Calculated properties

When the Zn_Ni defect in ScNi4Au (No. 216) (25% Zn doping) is calculated with r2SCAN+rVV10, the density of states N(E) averaged over approximately EF ± 0.4 eV is 0.568 states/eV per atom.